YIr₃ (C2/m) / DFT-HSE06 / D(E) averaged from about 0.4 eV below to about 0.4 eV above E_F 0.614 states/eV per atom
Ag₂SnSe₃ (Cm), Pb substitutional on Sn (PbSn), 1 in 6 / DFT-r2SCAN / lattice parameter a 7.446 Å / lattice parameter b 12.84 Å / lattice constant c 7.058 Å / avg. dopant–NN distance (4 neighbors) 2.698 Å / volume change per atom 0.621 %
Y₃AsP₂O₁₂ (C222) / DFT-PBEsol (remark: doubtful) / hole effective mass (harmonic mean over directions) 4.236 mₑ
CoAl₁₁ (P-3m1), Ga substitutional on Co (GaCo), 1 in 4 / DFT-HSE06 (remark: doubtful) / total magnetization of the cell 3.384 μ_B